With HSE06-D3(BJ)//r²SCAN+rVV10, we obtain for the reaction OH* + PhPO3H2 → C6H6O3P* + H2O (PhPO3H2 = phenylphosphonic acid) on a-SiO$_{2}$ slab with 4.1 surface OH per nm² (1.45 nm² supercell) (remark: not checked against measurements; one patch of a glass that a learned potential made; the slab has a lower form) a ΔE$_{rxn}$ (separated reactants → adsorbed products) of -1.41 eV, a ΔE$_{rxn}$ (separated reactants → separated products) of -0.76 eV, a net reaction energy with reactants and products at infinite separation and the surface annealed of -1.06 eV and a desorption energy E$_{des}$ of the gas-phase product of 0.65 eV.
Calculations on an O atom (bonded to 1 Ga and 3 Zn; 2.60 Å from the defect) at interstitial H (charge -1; as H on metal; nearest metals Ga at 1.6 Å, Zn at 1.9 Å, Zn at 2.3 Å, In at 3.0 Å and Zn at 3.2 Å) in amorphous oxide with a metal composition of In:Ga:Zn = 1:1:2 with LAK on r²SCAN geometries (remark: such values missed their lab check; a learned potential made the glass; usually not the lowest form at this charge; includes a lasting rearrangement of the glass) yield a nuclear quadrupole coupling constant C_Q of ¹⁷O of -1.42 MHz.
Calculations on the reaction C2H2* → 2 CH* on Ir(111) precovered with 3.9 C per nm² (1.03 nm² cell) with RPBE//rev-vdW-DF2 (remark: not checked against measurements; the search may have missed a lower arrangement of the layer) yield a reaction energy with each species adsorbed separately of -0.23 eV.
Calculations on substitutional Hf on the B site (HfB) in c-BN (defect charge of +1) with r2SCAN meta-GGA yield a distance between Hf and its 4 nearest N neighbours of 1.90 Å and a Hf–N bond-stretching stiffness for each of the 4 N atoms closest to Hf of 31.3 eV/Å².
Calculations on the reaction OH* + EtSH → SEt* + H2O (EtSH = ethanethiol) on a-Al$_{2}$O$_{3}$ slab with 7.2 surface OH per nm² (1.11 nm² supercell) with r²SCAN+rVV10 (remark: an unconfirmed saddle; one patch of a glass that a learned potential made; other bonds change too; the slab has a lower form) yield a Bader charge of the reacting O atom at the transition state of -1.29 e, a Bader charge of the reacting S atom at the transition state of -0.67 e and a Bader charge of the reacting H atom at the transition state of 0.53 e.
Calculations on the reaction Ru(chd)(CO)3 → Ru(chd)(CO)2* + CO (Ru(chd)(CO)3 = tricarbonyl(1,3-cyclohexadiene)ruthenium) on AlN(0001), with NH2 on three in four of the top Al atoms and NH3 on the rest (1.00 nm² cell, gas at 10 Pa) with transition-state theory on ωB97M-V//r²SCAN+rVV10 (remark: r2SCAN+rVV10 missed its lab check on sticking probabilities; the polar slab has an unscreened field) yield an Arrhenius activation energy of the surface reaction starting from the adsorbed state at 250 °C of 2.01 eV, a log10 of the forward rate constant from the adsorbed state (s⁻¹) at 250 °C of -5.8, a log10 of the backward rate constant (s⁻¹) at 250 °C of 11.8 and a log10 of the fraction of impinging molecules that react at 250 °C of -18.0.
Calculations on the reaction MoO2Cl2 → MoO2Cl* + Cl* (dissociative adsorption) on bare GaAs(110) facet (1.35 nm² surface cell) with transition-state theory on HSE06-D3(BJ)//r²SCAN+rVV10 (remark: r2SCAN+rVV10 missed its lab check on barriers) yield a log10(k/s⁻¹) from the adsorbed state at 100 °C of 9.2, a log10(k/s⁻¹) from the adsorbed state at 200 °C of 9.9, a log10(k/s⁻¹) from the adsorbed state at 300 °C of 10.3 and a log10(k/s⁻¹) from the adsorbed state at 400 °C of 10.6.
With r2SCAN meta-GGA, we obtain for an O vacancy near the interface of amorphous Al2O3 on amorphous In3GaZn2O8 (2.8 Å into the amorphous In3GaZn2O8 from interface 2, at a site bonded to 1 Ga + 1 In + 1 Zn) (remark: one site in one model; one charge is only metastable; the glass itself may hold the carrier; includes a wider rearrangement of the stack; not converged with the cell's size; a lower structure may be missing; the same calculation in HSE06 missed its lab check) an ε(+2/0) − E$_{VBM}$, a-In$_{3}$GaZn$_{2}$O$_{8}$ of 1.75 eV.
With r²SCAN-D4//ωB97X-D3(BJ), we obtain for the gas-phase dissociative ionization e⁻ + Ru(acac) → Ru + acac⁺ (rearranged) + 2 e⁻ (acac: acetylacetonato) (remark: not checked against measurements; a ground state's spin is unsure; an atom's spin-orbit lowering may be too small) a 0 K thermochemical limit for the reaction of 11.83 eV.
Calculations on substitutional Au on the Ti site (AuTi) in Ti$_{2}$N (P4$_{2}$/mnm, no. 136) with optB86b-vdW on r²SCAN geometries (remark: not checked against measurements) yield a dissolution energy of Au with elemental bulk Au and Ti as reference states of 3.93 eV.
Calculations on adsorbed Ru(CH$_{3}$NC(CH$_{2}$)NCH$_{3}$) on Ru(10$\bar{1}$1) with rev-vdW-DF2 yield a Bader charge on the adsorbate (net) of -0.49 e, a Δφ on adsorption at 0.93 nm² per adsorbate of -1.09 eV and a highest-frequency harmonic mode of the adsorbate of 3112 cm-1.
Calculations on the reaction Ru(tmm)(CO)3 → Ru(tmm)(CO)2* + CO (Ru(tmm)(CO)3 = tricarbonyl(trimethylenemethane)ruthenium) at a full inhibitor layer of HCOOH (bound by HCOOH + NH2* → CHO2* + NH3; 4.3 per nm²) on amorphous Si$_{3}$N$_{4}$ with surface densities of 4.3 NH$_{2}$ and 4.3 NH per nm² (cell footprint 1.16 nm², gas pressure set to 10 Pa) with transition-state theory on rev-vdW-DF2//r²SCAN+rVV10 (remark: not checked against measurements; its edge-sharing tetrahedra may be unusually reactive; one patch of a glass that a learned potential made; the slab has a lower form; with estimated vibrations) yield an E$_{A}$ (Arrhenius) for volatile product desorption at 250 °C of 0.20 eV and a 250 °C desorption rate constant of the gaseous product, as log10(k/s⁻¹) of 12.3.
Calculations on a free-standing (-111) film of 8 cation layers cut from monoclinic (P21/c) Hf0.5Zr0.5O2 (Hf and Zr in alternate planes, with 4 H2O taken up on each face per 44 Å² cell) with one-shot HSE06 on r²SCAN+rVV10 orbitals and geometries (remark: this method missed its lab check; some molecules are loosely bound and turn easily; sensitive to the arrangement of H; the k-mesh can miss a band edge) yield an ionisation potential from the bulk valence band maximum at the higher-vacuum-level face of 6.30 eV and an ionisation energy I from bulk E$_{v}$ at the face with lower E$_{vac}$ of 6.26 eV.
Calculations on the Br⁻ + CH$_{2}$I⁺ ion-pair channel of gas-phase CH$_{2}$BrI under electron impact with B2GP-PLYP-D3(BJ)//ωB97X-D3(BJ) (remark: not checked against measurements) yield a 0 K thermochemical limit for the reaction of 7.75 eV.
Calculations on gaseous FeOCl⁻ (quintet, anion of: chlorooxoiron) with ωB97X-D3(BJ) yield a Hirshfeld atomic charge of Fe of 0.11 e, a Hirshfeld atomic charge of O of -0.65 e, a Hirshfeld atomic charge of Cl of -0.46 e, an unpaired spin population on iron from Hirshfeld analysis of 3.55, an unpaired spin population on oxygen from Hirshfeld analysis of 0.36 and an unpaired spin population on chlorine from Hirshfeld analysis of 0.08.
With CCSD(T)//ωB97X-D3(BJ), we obtain for gas-phase negative ion formation via e⁻ + B(O)H → BH⁻ + O (remark: not checked against measurements) a 0 K thermochemical limit for the reaction of 9.34 eV.